formula; space group; case; method; remark; result
α-quartz SiO2; P3221; interstitial Cu, net spin 1 μB at charge 0 and 0 μB at charge -1, in a metastable form at charge -1; DD-r2SCAN; "one charge is never the lowest (negative U); from an extrapolated curve; such barriers missed their lab check, and real ones can be far lower"; classical electron capture barrier at charge 0 from the configuration coordinate diagram 0.22 eV
beta-Si3N4; P63/m; Se on N's site, on the N site with 3 Si neighbours at a mean 1.74 Å, net spin 0 μB at charge +1 and 1 μB at charge 0, in a metastable form at charge 0; DD-r2SCAN; "one charge is never the lowest (negative U); from an extrapolated curve; such barriers missed their lab check, and real ones can be far lower"; "classical electron capture barrier at charge +1 from the configuration coordinate diagram 0.03 eV; Marcus barrier for electron capture in charge state +1 0.00 eV; Marcus barrier for hole capture in charge state 0 1.79 eV"
wurtzite GaN; P63mc; Ru on Ga's site, net spin 3 μB at charge 0 and 4 μB at charge -1, in a metastable form at charge 0; DD-r2SCAN; "a lower electronic state was found; the spin is unsure; the carrier changes its orbital on the way; from an extrapolated curve; such barriers missed their lab check, and real ones can be far lower"; classical electron capture barrier at charge 0 from the configuration coordinate diagram 0.00 eV
monoclinic ZrO2; P21/c; Hg on Zr's site, net spin 0 μB at charge 0 and 1 μB at charge -1, in a metastable form at charge -1; HSE06 hybrid DFT; "one charge is never the lowest (negative U); the host also self-traps holes; such barriers missed their lab check, and real ones can be far lower"; "classical thermal barrier for hole capture from the 1D configuration-coordinate model, starting charge state -1 1.56 eV; Marcus barrier for hole capture in charge state -1 1.36 eV"
monoclinic HfO2; No. 14; point defect Co(i), net spin 0 μB at charge -1 and 1 μB at charge -2; HISS; "a lower electronic state was found; one charge is never the lowest (negative U); one vibration describes it poorly; such barriers missed their lab check, and real ones can be far lower"; classical electron capture barrier at charge -1 from the configuration coordinate diagram 0.35 eV
4H-CSi; -; V(C)-V(Si), on the hexagonal site of C and the quasi-cubic site of Si, net spin 0 μB at charge -2 and 1 μB at charge -3; DD-r2SCAN; such barriers missed their lab check, and real ones can be far lower; "classical electron capture barrier at charge -2 from the configuration coordinate diagram 0.01 eV; Marcus barrier for electron capture in charge state -2 0.01 eV"
c-Si; -; Sb(Si)-N(i), net spin 1 μB at charge +1 and 0 μB at charge 0; DD-r2SCAN; such barriers missed their lab check, and real ones can be far lower; "classical thermal barrier for hole capture from the 1D configuration-coordinate model, starting charge state 0 0.00 eV; Marcus barrier for hole capture in charge state 0 0.00 eV"
GaInO4Zn; No. 10; V(O)-V(Zn), with its cations ordered, on the O site with 2 Ga + 2 Zn neighbours at a mean 1.99 Å, net spin 1 μB at charge +1 and 0 μB at charge 0; DD-r2SCAN; "one charge is never the lowest (negative U); the carrier changes its orbital on the way; such barriers missed their lab check, and real ones can be far lower"; "classical electron capture barrier at charge +1 from the configuration coordinate diagram 0.53 eV; Marcus barrier for electron capture in charge state +1 0.70 eV; Marcus barrier for hole capture in charge state 0 0.00 eV"